gas-phase ligand-exchange reaction Sb(N(CH3)2)3 + SiH2Cl2 → Sb(N(CH3)2)2Cl + SiH2ClN(CH3)2 by ωB97M-V//ωB97X-D3(BJ) (remark: not checked against measurements; part of the path wasn't followed, so the barrier may be higher; a lower saddle may exist) => H(TS) − H(separated reactants) at 298 K on the singlet (S = 0) surface 6.0 kJ/mol
reaction of Sn(CH3O)(CH3)3 with CH3OH to form Sn(CH3O)2(CH3)2 and CH4 in the gas phase by CCSD(T)//ωB97X-D3(BJ) (remark: the same calculation in ωB97M-V missed its lab check on activation energies; its basis overbinds saddles with such heavy atoms, so the barrier is probably too low) => H(TS) − H(separated reactants) at 298 K on the singlet (S = 0) surface 107.9 kJ/mol